DFT results

crystal  symmetry  system  functional  ordering energy by a learned potential, in cells that it relaxed and DFT didn't [meV per atom]
ScZr2N3  P-3m1  pair: Sc Zr  a learned potential, in random cells that it relaxed and DFT didn't  -10